Simulation summary

harmonic transition-state theory on RPBE//rev-vdW-DF2 predicts that the surface reaction CH3C(O)CHC(CH2)O(ads) + O(ads) → CH2C(O)CHC(CH2)O(ads) + OH(ads) on Rh(100) (remark: a lower path, on which other bonds change too, may exist) has a log10 k_fwd (s⁻¹ per site, unit coverages) at 200 °C of 6.5, a log10 k_fwd (s⁻¹ per site, unit coverages) at 300 °C of 7.6, a log10 k_fwd (s⁻¹ per site, unit coverages) at 400 °C of 8.4 and a log10 of the site-normalized backward rate constant in s⁻¹ at unit coverages, 300 °C of 4.0.

harmonic transition-state theory on r²SCAN+rVV10//rev-vdW-DF2 predicts that the reaction NiCp(NO)* → Ni(NO)* + (Cp)* on Al-terminated NiAl(100) (remark: the same calculation in rev-vdW-DF2 missed its lab check on barriers; an adsorbate's ring lies on the surface, and has nearly left its metal; it probably has a faster way to split; no saddle, and the path may rise further) has a log10 of the forward rate constant in s⁻¹ at 200 °C of 8.2, a log10 of the forward rate constant in s⁻¹ at 300 °C of 9.0 and a log10 of the forward rate constant in s⁻¹ at 400 °C of 9.6.

harmonic transition-state theory on RPBE//rev-vdW-DF2 predicts that the transfer of one hydrogen atom from HCOOH* to the surface, leaving COOH*, on Ir(111) initially covered with 1.9 Cp rings/nm² (surface cell area 1.61 nm²) (remark: the layer has a lower arrangement that the search missed; the reactant is unbound in this method, so this means little) has a log10 of the forward rate constant in s⁻¹ at 200 °C of 10.1, a log10 of the forward rate constant in s⁻¹ at 300 °C of 10.5 and a log10 of the forward rate constant in s⁻¹ at 400 °C of 10.9.

harmonic transition-state theory on RPBE//rev-vdW-DF2 gives the dissociation of adsorbed HCOOH into CHOH* and O* on Ru(0001) bearing 1.3 1,5-cyclooctadiene per nm² (1.59 nm² cell, cod: 1,5-cyclooctadiene) a log10 of the forward rate constant in s⁻¹ at 200 °C of 3.2, a log10 of the forward rate constant in s⁻¹ at 300 °C of 4.8 and a log10 of the forward rate constant in s⁻¹ at 400 °C of 5.9.

harmonic transition-state theory on RPBE//rev-vdW-DF2 gives the reaction AlH3(N(CH3)3)* → AlH2(N(CH3)3)* + H* on Mo(110) precovered with 2.9 (CH3)3CN per nm² (surface cell area 1.75 nm²) (remark: it may split as it lands; may be too fast, as any rise to the separated fragments isn't counted) a log10 of the forward rate constant in s⁻¹ at 200 °C of 12.0, a log10 of the forward rate constant in s⁻¹ at 300 °C of 12.2 and a log10 of the forward rate constant in s⁻¹ at 400 °C of 12.4.